| crystal | space group | case | method | remark | result | experiment |
|---|---|---|---|---|---|---|
| TeOSe | P21/m, no. 11 | Sb incorporated on the Se sublattice (SbSe), 1-in-8 replacement | r2SCAN+D3(BJ)-ATM | - | theoretical widest gap near the Fermi level 0.669 eV; theoretical gap between filled and empty levels 0.496 eV | - |
| CdZn2STe2 | P3m1, no. 156 | neutral Te antisite on the S site (TeS), calculated in a cell of 24 atoms | r²SCAN | - | theoretical widest gap near the Fermi level 1.347 eV; theoretical gap between filled and empty levels 1.347 eV | - |
| Sn3GeS3Se5 | Pm, no. 6 | - | r2SCAN+D3(BJ) | - | theoretical widest gap near the Fermi level 0.634 eV; theoretical gap between filled and empty levels 0.634 eV | - |
| Sr3Ti2SnO9 | P-3m1, no. 164 | neutral Ti antisite on the Sr site (TiSr) (site 1 of 2), calculated in a cell of 30 atoms | HSE06 | doubtful: the cell's symmetry or starting geometry may have kept it from a lower structure | theoretical widest gap near the Fermi level 2.545 eV; theoretical gap between filled and empty levels 0.584 eV | - |
| HgAl2SeTe3 | P1, no. 1 | neutral Al-site vacancy (VAl) (site 1 of 2), calculated in a cell of 35 atoms | RS-DDH | - | theoretical widest gap near the Fermi level 1.046 eV; theoretical gap between filled and empty levels 1.046 eV; net spin moment of the cell 1 μB; largest spin moment on one atom 0.315 μB | - |
| La2SeF2Cl2 | R-3m, no. 166 | neutral La-site vacancy (VLa), calculated in a cell of 28 atoms | rVV10 | doubtful: the cell, or its vacuum, may be too small for this result | theoretical widest gap near the Fermi level 1.417 eV; theoretical gap between filled and empty levels 0.192 eV | - |
| In2Ga2SeTe3 | P3m1, no. 156 | neutral In antisite on the Ga site (InGa) (next to 1 In and 3 Se), calculated in a cell of 32 atoms | HSE06+D3(BJ) | - | theoretical widest gap near the Fermi level 0.368 eV; theoretical gap between filled and empty levels 0.368 eV | - |
| GeS2 | I-42d | I substituting for S, 1 in 20 | DD-r2SCANH | doubtful | theoretical widest gap near the Fermi level 1.871 eV | undoped GeS2 (amorphous): optical gap 3.2 eV (298 K, approximate) |
| Ti3SeO8 | P1, no. 1 | S incorporated on the O sublattice (SO) (site 3 of 8), 1-in-24 replacement | LDA | - | theoretical widest gap near the Fermi level 1.592 eV; theoretical gap between filled and empty levels 1.592 eV | - |
| Ba2LaRuO6 | R-3, no. 148 | N incorporated on the O sublattice (NO), 1-in-18 replacement | HSE06 | not the ground state | theoretical widest gap near the Fermi level 1.668 eV; theoretical gap between filled and empty levels 1.668 eV; net spin moment of the cell 6 μB; largest spin moment on one atom 2.203 μB | - |
| Rb3PtH5 | P4/mbm, no. 127 | neutral native Rb interstitial (Rb_i), calculated in a cell of 36 atoms | LC-ωPBE | - | theoretical widest gap near the Fermi level 5.825 eV; theoretical gap between filled and empty levels 0.000 eV | - |
| SrYCuSeTe2 | Cmcm, no. 63 | Br incorporated on the Te sublattice (BrTe), 1-in-12 replacement | HSE06 | - | theoretical widest gap near the Fermi level 1.343 eV; theoretical gap between filled and empty levels 0.000 eV | - |